r2SCAN gives CoNiP (space group P4/nmm) an enthalpy of formation of -0.49 eV/atom.
r2SCAN gives LiZrIrSi (space group F-43m, #216) an enthalpy of formation of -0.91 eV/atom.
HSE06 predicts that AlGa2BSb3As (space group Pm, #6) has an enthalpy of formation of -0.07 eV/atom.
r2SCAN gives Sr2ZnCdO2Te2 (space group Cm) an enthalpy of formation of -1.75 eV/atom.
LDA predicts that Zr4C2SbS (space group P-6m2, #187) has an enthalpy of formation of -1.23 eV/atom.
SCAN predicts that ZrTa2AlC2 (space group P63mc, #186) (remark: doubtful: it includes the strain energy of another functional's geometry) has an enthalpy of formation of -0.69 eV/atom.
r2SCAN+rVV10 gives Mg3Zn4S5Se2 (space group R3m, #160) an enthalpy of formation of -1.21 eV/atom.
PBEsol gives Sc3In3GaN7 (space group R3m) an enthalpy of formation of -0.79 eV/atom.
vdW-DF3-opt2 gives BeCd3Se4 (space group I-42m, #121) an enthalpy of formation of -0.61 eV/atom.
PBEsol gives In3AuSb4 (space group I-42m) an enthalpy of formation of 0.03 eV/atom.
revTPSS gives ZrTiW2Si2 (space group P4mm, #99) an enthalpy of formation of -0.54 eV/atom.
OFR2 gives Rh7Ga (space group Fm-3m, #225) (remark: doubtful: it includes the strain energy of another functional's geometry) an enthalpy of formation of -0.16 eV/atom.
AM05 gives alpha-Rh2As an enthalpy of formation of -0.44 eV/atom.
SevenNet-0 (machine-learned potential) predicts that Sr4SnGeO8 (space group C2/m) has an enthalpy of formation of -2.43 eV/atom.
r2SCAN+SOC gives TaTiC (space group Cm, #8) an enthalpy of formation of -0.68 eV/atom.
N12 gives AgRbK2OI2 (space group I4mm, #107) an enthalpy of formation of -0.97 eV/atom.